| Crystal | System | Method | Remark | Result |
|---|---|---|---|---|
| luzonite-type Ga3AlAs4 | Rh at the Al position (RhAl), ordered alloy | DFT-HSE06 | a lower state may be missing; a charge may not be stable | zero phonon line (electron capture at charge +1) 1.13 eV |
| sphalerite (zinc sulphide) | B interstitial (B_i) | r2SCAN with HSE06 band edges | a lower state may be missing; an unsure finite-size correction | zero phonon line (electron capture at charge +3) 1.75 eV; relaxation energy (electron capture at charge +3) 0.44 eV; mean phonon energy (electron capture at charge +3) 28 meV; lower bound on the Huang Rhys factor (electron capture at charge +3) 15.8; classical barrier to nonradiative capture (electron capture at charge +3) 0.96 eV; emission width at 300 K (electron capture at charge +3) 0.37 eV |